First-principles data

When Ag3PO4 (C2/c) is calculated with DFT-r2SCAN (remark: without LO-TO splitting), the top zone-centre optical mode is 1014 1/cm.